{"formula": "C2 Ga1 W3", "sg": "P6_3/mmc", "xc": "DFT-r2SCAN", "volume per atom [Å^3/atom]": 12.4}
{"formula": "Mo1 Nb2 P5 Ta2", "sg": "P-6m2", "case": "-2.25% uniaxial strain along [11-20]", "xc": "BEEF-vdW", "computed energy gap [eV]": 0.00}
{"formula": "Ba2BiPO6", "sg": "Fm-3m", "xc": "DFT-r2SCAN", "volume per atom [Å^3/atom]": 13.6}
{"formula": "ordered PbI1.5Br0.5", "sg": "P-3m1", "xc": "DFT (LDA)", "volume per atom [Å^3/atom]": 32.4}
{"formula": "Al1 N1 Nb2", "sg": "P6_3/mmc", "case": "+2.4% biaxial strain in the (10-10) plane", "xc": "PBEsol+D3(BJ)-ATM", "computed energy gap [eV]": 0.00}
{"formula": "Ge1 Ru3", "sg": "Pm-3m", "xc": "rVV10", "DOS within ~0.2 eV of E_F [states/eV per atom]": 1.599, "mean Fermi speed [10⁵ m/s]": 2.424, "electron spin polarization in an energy window around E_F [%]": -5.05, "maximum spin magnetic moment on a single atom [Bohr magnetons]": 0.561}
{"formula": "B4 Ta1 W3", "sg": "Amm2", "xc": "BEEF-vdW", "DOS within ~0.2 eV of E_F [states/eV per atom]": 0.334}
{"formula": "Au2 Mo1", "sg": "P6/mmm", "xc": "EAM (force field)", "remark": "without LO-TO splitting", "top zone-centre optical mode [cm-1]": 148}